Calculated properties

Crystal & Space group & System & Method & Remark & CBM effective mass [mₑ] \\
\hline
beta-zirconium nitride chloride & - & atomically thin sheet, 1 layer & LDA & - & 0.59 \\
Mg5ZnAl4N8 & P1 & - & PBEsol & - & 0.26 \\
orthorhombic PZT 50/50 & No. 38 & - & r²SCAN & doubtful & 1.05 \\
monoclinic Sc$_9$AlIn$_2$N$_{12}$ & No. 12 & - & PBE & doubtful & 0.38 \\
monoclinic LiAuI$_4$ & No. 14 & atomically thin sheet, 1 layer & PBE+D3(BJ) & doubtful & 1.37 \\
tetragonal MoW$_3$Se$_{12}$ & No. 75 & - & GFN1-xTB (tight binding) & - & 0.78 \\
tetragonal SrPbBa$_2$Ti$_4$O$_{12}$ & No. 139 & - & PBEsol & doubtful & 0.59 \\
orthorhombic Sc$_3$BiO$_4$Se$_2$ & No. 38 & - & PBEsol & - & 0.80 \\
Hf2ZrTiS8 & P2/m & sheet, 3 layers & PBE+D3(BJ) & doubtful & 0.53 \\
orthorhombic Zn$_2$SeTe & No. 31 & - & PBE & - & 0.09 \\
TiBiScRuO6 & R3 & - & PBEsol & - & 3.40 \\
rhombohedral In$_2$TeSe & No. 160 & - & r2SCAN+rVV10 & - & 0.08 \\